Computed values

## In6P5As (space group C222)
PET-MAD-S 1.6 (machine-learned potential) results
Debye temperature Θ$_D$ from the average sound velocity: 272.2 K

## tetragonal CdAg (space group I4$_1$/amd, no. 141)
HSE12s results
DOS within ~0.2 eV of E$_F$: 0.249 states/eV per atom

## LaIr2SiAs (space group I4mm)
PBEsol results
softest optical mode frequency at q = 0 (negative if unstable): 96.02 cm^-1
ab-plane electron-phonon resistivity at 300 K: 38.01 micro-ohm cm
phonon-limited resistivity along the c axis at 300 K: 15.53 micro-ohm cm
total EPC strength λ: 0.337
300 K electron mean free path: 7.663 nm

## tetragonal dinickel boride (space group I4/mcm, no. 140), +2% biaxial strain in the (001) plane
r2SCAN results
calculated E$_{gap}$: 0.00 eV
measured: unstrained Ni2B (I4/mcm): band gap 0 eV (metallic, no gap)